DFT results

Crystal & Space group & System & Theory & Surface energy [J m⁻²] \\
\hline
La2Co2Ge2N & C2/m & (001) surface & r2SCAN & 0.82 \\